First-principles data

* HfCoPt6 (P4/mmm): r2SCAN meta-GGA sizes of spin moments (with spin-orbit coupling, Co) 2.38 μB, sizes of spin moments (with spin-orbit coupling, Pt) 0.15 μB, net spin moment (with spin-orbit coupling) 3.16 μB per formula unit